Cd5Se4S (space group No. 82) by r²SCAN → density 5.39 g/cm³, energy above competing phases 3 meV/atom, cohesive energy 2.61 eV/atom
CaGe2 (space group No. 186) by r²SCAN → magnetic moment 0.0 μB per atom
BaCu2SnS4 (space group No. 152) by r²SCAN → volume 23 Å³ per atom
grattarolaite (Fe3O3(PO4)) by r²SCAN → calculated band gap 1.9 eV
Co7Pt (space group No. 225) by r²SCAN → magnetic moment 1.7 μB per atom
La3FeO6 (space group No. 36) by HSE06, on the structure from r2SCAN+U, of the electrons alone, at long wavelengths → birefringence 0.036, refractive index 1.989
Ta3Zn (space group No. 225) by the bands' velocities (r2SCAN, with PBEsol's spin-orbit correction) → plasma energy in r2SCAN, with any correction for spin-orbit coupling 3.30 eV
GeTe (space group No. 62) by HSE → calculated band gap 0.5 eV; vs measured: GeTe (amorphous): optical gap 0.7 eV (298 K, Tauc gap)